Computed values

Hg2SeTe(11-20) surface (R3m, #160), 4.5 Å film; PBE (remark: doubtful: it includes the strain energy of another functional's geometry); surface formation energy 0.06 J m⁻²
Sb4SeS2Te3 (Cm, #8); PBEsol; alloy formation enthalpy from the P-1 parent compounds Sb4Se3Te3 and Sb4S3Te3 0.179 meV/atom